DFT results

Task: estimate the r²SCAN result for Fe2Rh3Pt2 in C2/m (on the lattice of Ir2Rh3Pt2).
Answer: electronic DOS in a window of about ±0.2 eV centered on the Fermi energy 0.894 states/eV per atom, degree of spin polarisation around EF -4.63 % and largest local magnetic moment (spin contribution) 3.459 Bohr magnetons

Q: What does HSE06+D3(BJ) give for tantalum disulfide (TaS2) in R-3m?
A: The electronic DOS in a window of about ±0.2 eV centered on the Fermi energy is 0.384 states/eV per atom and the mean carrier speed at the Fermi energy is 6.774 10⁵ m/s.

Task: estimate the HSE06 result for GdAu2Li in Fm-3m.
Answer: electronic DOS in a window of about ±0.2 eV centered on the Fermi energy 0.515 states/eV per atom, degree of spin polarisation around EF 11.39 %, elastic modulus C11 83.98 GPa, elastic modulus C12 62.61 GPa, elastic modulus C44 -10.66 GPa and largest local magnetic moment (spin contribution) 7.177 Bohr magnetons

Task: estimate the OFR2 result for Ti4RuAu in P4/mmm.
Answer: electronic DOS in a window of about ±0.2 eV centered on the Fermi energy 0.606 states/eV per atom

Task: estimate the vdW-DF-C09 result for PtZn2Ge in P6_3/mmc.
Answer: electronic DOS in a window of about ±0.2 eV centered on the Fermi energy 0.163 states/eV per atom

Q: What does r2SCAN+rVV10 give for titanium (Ti) in P6/mmm?
A: The electronic DOS in a window of about ±0.2 eV centered on the Fermi energy is 0.831 states/eV per atom and the mean carrier speed at the Fermi energy is 2.155 10⁵ m/s.

Task: estimate the r²SCAN result for B2 IrAl in Pm-3m (+1.5% uniaxial strain along [001], other dimensions held) (remark: doubtful: the average over energy may be far from the value at the Fermi level itself, and can even change the other way).
Answer: electronic DOS in a window of about ±0.2 eV centered on the Fermi energy 0.311 states/eV per atom

Task: estimate the LDA result for HfTi4C5 in R-3m.
Answer: electronic DOS in a window of about ±0.2 eV centered on the Fermi energy 0.154 states/eV per atom

Q: What does r²SCAN give for TiNbSb in P4/nmm?
A: The electronic DOS in a window of about ±0.2 eV centered on the Fermi energy is 0.508 states/eV per atom.

Q: What does WC give for Pt5Zn3 in Cmmm (+2% uniaxial strain along [001], other dimensions held)?
A: The electronic DOS in a window of about ±0.2 eV centered on the Fermi energy is 0.536 states/eV per atom.

Task: estimate the PBEsol result for Ga3BN2P2 in P3m1 (on the lattice of Al3BN2P2).
Answer: electronic DOS in a window of about ±0.2 eV centered on the Fermi energy 0.059 states/eV per atom

Q: What does r²SCAN give for VAg3 in I4/mmm (remark: not the ground state; doubtful)?
A: The electronic DOS in a window of about ±0.2 eV centered on the Fermi energy is 0.751 states/eV per atom, the mean carrier speed at the Fermi energy is 3.113 10⁵ m/s and the degree of spin polarisation around EF is 45.85 %.